{"compound": "Ru", "space_group": "P63/mmc, #194", "system": "W_Ru at the (10-11) CTB", "method": "r²SCAN", "remark": "not checked against measurements", "ΔE_seg (smaller-volume site in the fault plane, negative = segregation favored) [eV]": 0.114, "segregation energy at the lowest-energy site near the fault (negative = bound) [eV]": -0.189}
{"compound": "Si(111):H with one H per top Si", "system": "etch step (*Si)3SiF + HF(g) → (*Si)2SiF2 + *SiH (HF breaking the Si-Si back bond), in-plane supercell area: 1.15 nm2", "method": "HSE06-D3(BJ)//r²SCAN+rVV10", "remark": "not checked against measurements", "pre-reaction adsorption energy, negative for a bound state [eV]": -0.27, "reaction energy from the separated reactants to the product [eV]": -0.42}
{"compound": "Cu on the Si site at the Σ11 (113)[1-10] symmetric tilt grain boundary of fluorite-structured CoSi2", "system": "1.07 at/nm² of solute", "method": "GGA-PBEsol", "remark": "not checked against measurements", "E_seg (best site, relative to the matching site in bulk CoSi2, negative if bound) [eV]": -1.22}
{"compound": "Pca2₁ Hf0.5Zr0.5O2 with 6.25% Ti on the cation sites", "system": "lattice-matched to the polar phase's (001) plane under +3% biaxial strain, own minimum-energy orientation, cation disorder from a single Hf15Zr15Ti2O64 SQS", "method": "GGA-PBEsol", "remark": "not checked against measurements", "minimum pseudocubic lattice parameter [Å]": 4.938, "intermediate-length cell edge in the pseudocubic setting [Å]": 5.164, "largest of the three pseudocubic cell lengths [Å]": 5.391}
{"compound": "gaseous Fe(CO)4(OH2)", "system": "name: aquatetracarbonyliron", "method": "binary-encounter-Bethe (BEB) theory on Hartree-Fock orbitals with an ωB97M-V threshold", "remark": "not checked against measurements; its ionization threshold is unsure; Hartree-Fock's electronic state may differ from DFT's", "total electron-impact ionization cross section at 8 eV [Å²]": 0.0633, "total electron-impact ionization cross section at 10 eV [Å²]": 0.368, "total electron-impact ionization cross section at 12 eV [Å²]": 0.726, "total electron-impact ionization cross section at 15 eV [Å²]": 1.28, "total electron-impact ionization cross section at 20 eV [Å²]": 3.12, "total electron-impact ionization cross section at 30 eV [Å²]": 7.84}
{"compound": "low quartz (SiO2)", "system": "point defect Fe_i, charge +1, spin 3/2, about C2 symmetry, nucleus: Si with 4 O at 1.59 to 1.65 Å, 2.73 Å from the atom with the most spin", "method": "r²SCAN on HSE06 geometries", "site spin magnetisation (Voronoi-cell integration) [electrons]": -0.001}
{"compound": "a-Si3N4 with an areal density of 4.3 per nm² for NH2 and 4.3 per nm² for NH", "system": "reaction benzaldehyde → C7H6O* (in which the surface's Si-N bond parts), 1.16 nm² periodic slab model", "method": "rev-vdW-DF2//r²SCAN+rVV10", "remark": "r2SCAN+rVV10 missed its lab check on barriers; its edge-sharing tetrahedra may be unusually reactive; one patch of a glass that a learned potential made; the slab has a lower form", "activation barrier from the adsorbed state [eV]": 1.11, "energy of the transition state with respect to the separated reactants [eV]": 0.38}
{"compound": "SiHCl2/MoSi2(10-11) (hexagonal phase, Si termination)", "method": "optB88-vdW//rev-vdW-DF2", "remark": "the same calculation in rev-vdW-DF2 missed its lab check; some starts fell apart, so it may be short-lived", "formation energy taking HCl(g), SiH4(g) and H2(g) as reference states [eV]": -2.32}
{"compound": "substitutional fluorine defect (F_O) in a junction of orthorhombic Hf0.5Zr0.5O2 between two W(001) slabs", "system": "2.2 Å from the outermost atomic plane of the electrode at interface 2, coordinated by 1 W and 2 Zr, 7.5×10¹³ cm⁻²", "method": "LAK", "remark": "one site in one model; includes a wider rearrangement of the stack; only its sign was checked against measurements", "change in n-type Schottky barrier height, ΔSBH_n (positive with rising EWF) [eV]": 0.01}
{"compound": "the aqueous cleavage of the Si-O bond of Si(OSiH3)2(CH3)-OSiH3 (a cluster model of a low-k organosilicate) by NH2O⁻", "system": "3 further explicit waters, etchant at 1 mol/L, associative path", "method": "ωB97M-V/SMD//B3LYP-D4", "remark": "this method missed its lab check; the change with temperature is unreliable", "Gibbs free energy of activation ΔG‡ at 80 °C for the greatest climb from the reactants or any previously reached minimum [kJ/mol]": 53.6, "log10 of the Eyring rate constant per bond (s⁻¹) at 80 °C and 1 M etchant": 4.9}
{"compound": "aqueous Si(OSiH3)(OH)F-OSiH3 + OH⁻ reaction (Si–O cleavage, SiO2 cluster model)", "system": "3 additional explicit water molecules, 1 M etchant, associative mechanism", "method": "B3LYP-D4/C-PCM", "remark": "this method missed its lab check", "ΔG at 25 °C from the lower to the upper of the two points defining the ωB97M-V barrier [kJ/mol]": 69.3}
{"compound": "HfRhSi", "space_group": "Pnma", "system": "r2SCAN structure, axes b < a < c", "method": "PBEsol + Boltzmann transport with a constant mean free path", "remark": "the same calculation in r2SCAN missed its lab check; a component's sign depends on the scattering that is assumed", "initial slope dρ_H/dB of the ordinary Hall resistivity for B ∥ a at 295 K (negative if electron-like) [×10⁻¹⁰ m³/C]": -0.705, "ordinary Hall effect (OHE) coefficient in a weak b-axis magnetic field at 295 K (negative for electrons) [×10⁻¹⁰ m³/C]": 2.28, "ordinary Hall coefficient R0 in the low-field limit (T = 295 K, H ∥ c, negative for electrons) [×10⁻¹⁰ m³/C]": 0.866, "directionally averaged low-field Hall coefficient R0 at T = 295 K [×10⁻¹⁰ m³/C]": 0.814}